Simulation summary

Compound; Space group; System; Method; Remark; Result
ordered AlP0.6As0.4; R3m, no. 160; biaxial ε∥ = +2.4%, (0001) plane; GFN1-xTB (tight binding); -; "E_strain 10.62 meV per atom; average in-plane stress (σxx + σyy)/2 (tensile > 0) 3.161 GPa"
Ga3AlPN3; Pm, no. 6; uniaxially strained by +0.8% along [100]; r2SCAN; -; "E_strain 0.774 meV per atom; uniaxial stress σ (positive in tension) 2.368 GPa"
In3GaN2As2; Cm; +1% biaxial strain in the (010) plane, other dimensions held; PET-MAD-S 1.6+D3(BJ) (machine-learned potential); -; "E_strain 2.694 meV per atom; average in-plane stress (σxx + σyy)/2 (tensile > 0) 2.122 GPa"
Y2C electride; R-3m; +3% shear strain between [11-20] and [1-100]; PET-OMat-S (machine-learned potential); -; "E_strain 3.019 meV per atom; shearing stress (τ) 1.414 GPa"
CuBC4N4; P-43m; -1.2% biaxial strain in the (111) plane; r2SCAN+D3(BJ); -; "E_strain 0.620 meV per atom; average in-plane stress (σxx + σyy)/2 (tensile > 0) -0.513 GPa"
anatase-type ZrO2; -; biaxial ε∥ = -1.2%, (110) plane; PBEsol; -; "E_strain 2.342 meV per atom; average in-plane stress (σxx + σyy)/2 (tensile > 0) -2.041 GPa"
GaAl3P3Sb; Cm; -3% uniaxial strain along [010]; LDA; -; "E_strain 7.770 meV per atom; uniaxial stress σ (positive in tension) -3.849 GPa"
wurtzite InAs; P63mc; +1.6% uniaxial strain along [0001], other dimensions held; vdW-DF2; -; "E_strain 1.897 meV per atom; uniaxial stress σ (positive in tension) 1.200 GPa"
Al2InP3; P6322, no. 182; biaxially strained by -3.6% in the (10-10) plane, cell otherwise fixed; PET-OMAD-S (machine-learned potential); -; "E_strain 34.29 meV per atom; average in-plane stress (σxx + σyy)/2 (tensile > 0) -9.463 GPa"
Mg7Se2Te5; R3m, no. 160; [11-20]–[0001] shear strain: +5.4%; PBEsol; -; "E_strain 2.967 meV per atom; shearing stress (τ) 0.564 GPa"
ordered Ge0.5Si0.5C; R3m, no. 160; uniaxially strained by -0.5% along [0001]; GFN1-xTB (tight binding); -; "E_strain 0.366 meV per atom; uniaxial stress σ (positive in tension) -1.933 GPa"
ZrS2; R-3m; +1% biaxial strain in the (0001) plane; r2SCAN+D3(BJ); -; "E_strain 2.331 meV per atom; average in-plane stress (σxx + σyy)/2 (tensile > 0) 1.604 GPa"
MgV2O6; C2/m, no. 12; uniaxially strained by -3.6% along [100]; MACE-MPA-0 (machine-learned potential); doubtful: a label or description may not fit the structure that was computed; "E_strain 2.107 meV per atom; uniaxial stress σ (positive in tension) -1.329 GPa"
BaLaNO; R3m, no. 160; biaxial ε∥ = +0.5%, (10-10) plane; PBEsol+D4; -; "E_strain -0.239 meV per atom; average in-plane stress (σxx + σyy)/2 (tensile > 0) 0.257 GPa"
In5NP4; R3m, no. 160; uniaxially strained by -1.5% along [0001]; GFN1-xTB (tight binding); -; "E_strain 1.453 meV per atom; uniaxial stress σ (positive in tension) -1.250 GPa"
HgSnSe; Cmme, no. 67; biaxial ε∥ = +2%, (001) plane; LDA; doubtful; E_strain 8.105 meV per atom